First-principles data

crystal & space group & system & theory & remark & specific surface energy [J/m2] \\
\hline
cobalt dititanate & Cmcm & (023) surface plane & r2SCAN+U+rVV10 & - & 1.04 \\
Hf1 Mg8 Pd40 Sb7 & I4/mmm & (001) surface plane & DFT (r2SCAN) & - & 1.44 \\
Ga2 O6 Sr3 & R-3 & (01-12) surface plane & DFT (r2SCAN) & - & 1.06 \\
Ag1 Al2 Cu1 S4 & I-4 & (102) surface plane & DFT (r2SCAN) & - & 0.64 \\
Co1 Ge2 Pd1 & Pmc2_1 & (010) surface plane & DFT (r2SCAN) & - & 1.53 \\
Ba2 O9 Ta5 & P4/mmm & (001) surface plane & DFT (r2SCAN) & - & 1.15 \\
Cu2 Ge1 Hg1 Se2 Te2 & C2 & (100) surface plane & r2SCAN+rVV10 & - & 0.44 \\
Cs1 O6 Sb1 Te1 & Imma & (001) surface plane & DFT (r2SCAN) & - & 1.17 \\
Mg2TeO5 & C2/c & (100) surface & r2SCAN+rVV10 & - & 1.26 \\
Ag5 Cl5 Hg4 P8 & C2/m & (110) surface plane & DFT (r2SCAN) & perhaps lowered by a distortion & 0.53 \\
Dy1 Nd7 Se8 & Fm-3m & (100) surface plane & r2SCAN+rVV10 & - & 0.75 \\
Ge3 V5 & I4/mcm & (211) surface plane & r2SCAN+rVV10 & - & 2.22 \\